Computed values

| formula | symmetry | functional | result |
|---|---|---|---|
| Au1 Cl6 Li2 Lu1 | P-1 | r2SCAN | volume 26.1 Å³ per atom |
| Sc2NiAs | P21/m | r2SCAN | largest atomic moment 0.10 μB; magnetisation 0.07 T; size of the spin polarisation at Fermi level 4 %; lead of parallel spins over the best other order 2 meV per magnetic atom |